Simulation summary

[DFT (PBEsol)] aluminum antimonide (AlSb), Si at the Al position, q = +1: distance from Si to Sb (the 4 nearest Sb) = 2.63 Å, stretching force constant between Si and Sb (the 4 nearest Sb) = 5.2 eV/Å²